Calculated properties

| compound | symmetry | case | theory | r2SCAN BTE lattice thermal conductivity along c at room temperature [W/mK] |
|---|---|---|---|---|
| ordered ZnTe0.8S0.2 | I-4 | temperature: 300 | r2SCAN | 9.40 |
| ThTiO4 | I4_1/a | temperature: 300 | r2SCAN | 5.42 |